* RbScSe₂ in R-3m: DFT-r2SCAN relative energy of the chalcopyrite form 146 meV per atom